{"compound": "BiCdCsCl₆", "space_group": "P312", "system": "at the lattice parameters of TlCdBiCl₆", "method": "DFT-PBEsol", "calculated smallest direct gap [eV]": 3.853}